* a-InGaZnO (In:Ga:Zn = 1:1:4), Zn atom (bonded to 5 O; 3.68 Å from the defect) at interstitial H (charge -1; as H on metal; nearest metals Zn at 1.6 Å, Ga at 2.2 Å, Ga at 2.6 Å, Ga at 3.0 Å and Zn at 3.1 Å): r2SCAN (remark: not checked against measurements; a learned potential made the glass; usually not the lowest form at this charge; includes a lasting rearrangement of the glass; without the cell's charged background, about 0.2 eV higher per unit of positive charge; with the core hole its sign may differ) Zn 1s BE shift (initial state only) vs. mean Zn BE of the defect-free film 0.15 eV, defect-induced initial-state shift in the Zn 1s binding energy of the same atom 0.04 eV